H-terminated Si(001)-(2×1) under +1.5% in-plane strain, reaction C (second layer) + Si (top layer) → C (top layer) + Si (second layer) (direct exchange between the top two layers; the two bonded atoms swap places directly, with no adatom or vacancy to help), lateral cell area of 2.44 nm²
functional: r2SCAN+rVV10
remark: not checked against measurements
activation barrier: 2.94 eV
reverse barrier: 3.51 eV